Calculated properties

Cd displaced from its lattice site in GaN at +1.2% strain by VASP (LDA) -> min. incident e⁻ energy for displacement 654 keV, EFP 9.91 eV, recombination barrier 0.0701 eV, pair relaxation volume 14.8 Å³
HF with O=C(O)C(F)(F)C(F)(F)F, 180 °C, 3000 Pa by B3LYP-D3(BJ) (remark: the pressure is the additive's, beside 1,000 Pa of HF) -> E_saddle (helper, nitride) -0.48 eV, oxide TS energy (with additive) 0.25 eV
TaLi3O4 [P2/c, No. 13] by r2SCAN+rVV10 -> magnetization M 0.00 μ_B/atom
Th3GeO8 [I-42m] by r2SCAN -> ΔHf -3.53 eV/atom